First-principles data

Hf interstitial near the m-HfO₂(001)/a-SiO₂ interface, 1.1 Å into the amorphous SiO2 from interface 2, bonded to 5 O at charge +4, bonded to 6 O at charge -2, Fermi level at the VBM of monoclinic HfO2, against hcp Hf
functional: r2SCAN meta-GGA
remark: one site in one model; includes a wider rearrangement of the stack; the defect moves or rebonds away from this site; not checked against measurements
defect formation energy E_f for q = +3: -8.92 eV
defect formation energy E_f for q = +2: -7.15 eV
defect formation energy E_f for q = +1: -3.43 eV
defect formation energy E_f for q = 0: -0.48 eV
defect formation energy E_f for q = -1: 4.44 eV
defect formation energy E_f for q = -2: 9.14 eV

isolated Ti⁰–Ru⁰ atom pair, lowest electronic state found, head-on collision, by centre-of-mass energy
functional: scalar-relativistic PBE0
remark: not checked against measurements
minimum internuclear distance at a collision energy of 1000 eV: 0.587 Å
minimum internuclear distance at a collision energy of 3000 eV: 0.4042 Å

L12 TaIr₃, (110) top surface, current along [001], single crystal with fully diffuse surfaces
functional: r2SCAN + a Boltzmann size-effect model
remark: not checked against measurements; its bulk resistivity comes from a calculation that missed its lab check
square-wire resistivity at 295 K and 5 nm linewidth: 33.5 μΩ·cm
square-wire resistivity at 295 K and 10 nm linewidth: 21.1 μΩ·cm
square-wire resistivity at 295 K and 20 nm linewidth: 14.5 μΩ·cm

surface step CH₂C* + O* → CHC* + OH* on the (0001) face of cobalt
functional: r2SCAN+rVV10//rev-vdW-DF2
remark: not checked against measurements
reaction energy with each species adsorbed separately: -0.29 eV

an isolated pair of neutral Li and Cs atoms, lowest electronic state found, positive if the Cs end is positive
functional: scalar-relativistic r2SCAN
dipole moment at R = 1.4 Å: 4.57 D
dipole moment at R = 1.5 Å: 4.86 D
dipole moment at R = 1.6 Å: 5.08 D
dipole moment at R = 1.8 Å: 5.35 D
dipole moment at R = 2 Å: 5.45 D
dipole moment at R = 2.2 Å: 4.09 D

InGaZnO₄ [P2/m, No. 10], vacant In site (VIn), Ga and Zn ordered in rows, charge -2, spin 1/2, on the In site with 6 O at a mean 2.19 Å, about Cs symmetry, nucleus: Ga with 5 O at 1.87 to 2.19 Å, 3.7 Å from the atom with the most spin, mean of 2 alike
functional: r2SCAN on HSE06 geometries
remark: the isotropic part lacks core polarization; in a test radical the isotropic part was over 25% off the all-electron value
gallium-69 contact hyperfine constant: -6.38 MHz
dipolar hyperfine coupling T(⁶⁹Ga) (A∥ = A_iso + 2T): 0.32 MHz

hydrogen-occupied oxygen vacancy (one H) in a-In-Ga-Zn-O, metal atomic ratio In:Ga:Zn = 3:1:1
functional: HSE06 hybrid DFT
remark: a learned potential made the glass; not checked against measurements; the RPA puts such levels lower in energy; leaves out sites that trap nothing; some of its traps are shallow in r2SCAN, and may ionise in a larger cell
transition energy E(+1/-1), standard deviation over sites: 0.34 eV
standard deviation among sites of the charge-state transition level (+1/-1), after any energetically downhill hop in either charge state: 0.30 eV

an isolated pair of neutral Xe and Bi atoms, lowest electronic state found, head-on collision, by centre-of-mass energy
functional: scalar-relativistic r2SCAN
remark: not checked against measurements; lacks spin-orbit coupling, which matters here
minimum internuclear distance at a collision energy of 1 eV: 2.938 Å
minimum internuclear distance at a collision energy of 3 eV: 2.445 Å
minimum internuclear distance at a collision energy of 10 eV: 2.043 Å
minimum internuclear distance at a collision energy of 30 eV: 1.710 Å
minimum internuclear distance at a collision energy of 100 eV: 1.357 Å

gaseous SnMe3(NEtMe)
functional: PBE0-D3(BJ)
shortest Sn-C distance, centre to ligand: 2.142 Å
largest Sn-C separation between central Sn and a ligand C: 2.152 Å
d(Sn-N), centre to ligand: 2.056 Å
intrinsic atomic orbital charge on the central Sn: 1.26 e
Bader partial charge on the Sn centre: 1.74 e

amorphous 5:1:6 indium-gallium-zinc oxide, In atom (neighbours O at 2.06, 2.15, 2.18 and 2.32 Å; H at 1.81 Å; nearest metal Zn at 3.10 Å; 1.81 Å from the defect) at an O vacancy holding one H (charge -1; as H on metal; the missing O was bonded to 3 In; nearest metals In at 1.9 Å, In at 2.2 Å, In at 2.4 Å, In at 2.5 Å and Ga at 3.6 Å)
functional: r2SCAN meta-GGA
remark: not checked against measurements; a learned potential made the glass; it may ionize in a larger cell; metals trap two of the electrons, and in HSE06 such forms are almost never as stable as charge +1; includes a lasting rearrangement of the glass; without the cell's charged background, about 0.2 eV higher per unit of positive charge; with the core hole its sign may differ
In 1s binding energy shift in the initial-state approximation, relative to the In mean in the pristine film: 0.51 eV
initial-state In 1s core-level shift (CLS) from the same atom's binding energy in the pristine structure: 0.56 eV

oxygen vacancy in amorphous In–Zn–O (In:Zn = 1:5), 150-atom sample no. 1
functional: HSE06 (relaxed in HSE06) + transition-state theory with r2SCAN prefactors
remark: a learned potential made the glass; not checked against measurements; corrected for the glass's own relaxation
activation energy for defect diffusion (charge +2, 100–400 °C): 1.15 eV
common logarithm of the pre-exponential diffusion constant D₀ in cm² s⁻¹, charge state +2, 100 to 400 °C: -0.6

β-Si₃N₄(0001) functionalized with NH₂ at 6.0/nm² and NH at 6.0/nm², band of the scissor of NH2 bonded to Si (3 modes per cell) at the reacting site after the step N-H* + Hf(NEtMe)4 → N-Hf(NEtMe)3* + HNEtMe, 1.5 nm² cell
functional: GGA-PBEsol
remark: not checked against measurements; the product may have lower forms
IR intensity per cell with the field normal to the surface: 37 km/mol

pre-reactive complex for the protonolysis reaction InF₃ + CH₃OH → In(CH₃O)F₂ + HF in the gas phase, singlet
functional: ωB97X-D3(BJ)
entropy with respect to the infinitely separated reactants (298 K, 1 bar): -132.8 J/(mol K)
total Hirshfeld charge of the reactant 1 fragment: -0.27 e

bare W(110), reaction SiMe2(nOct)(NMe2) → SiC11H26N* + CH3* (SiMe2(nOct)(NMe2) = (dimethylamino)dimethyl(octyl)silane), 1.48 nm² cell
functional: rev-vdW-DF2//r2SCAN+rVV10
remark: r2SCAN+rVV10 missed its lab check on barriers; crowded by its periodic images
barrier height measured from the adsorbed state: 0.64 eV
ΔE‡ relative to the separated reactants: -1.26 eV

tetragonal (P42/nmc) ZrO2 with Bi on 6.25% of the cation sites and compensating vacancies on 1.56% of the O sites, stress-free, one quasi-random Zr30Bi2O63 cell
functional: r2SCAN+rVV10
remark: not checked against measurements
bulk modulus K (VRH): 183 GPa
VRH shear modulus: 67 GPa

one Zr atom on an ideal, vacancy-free hexagonal bilayer SiO₂ film (free-standing)
functional: rev-vdW-DF2 on r2SCAN+rVV10 geometries
remark: not checked against measurements; assumes that the spin changes freely
barrier to cross the sheet from its most stable binding site: 2.70 eV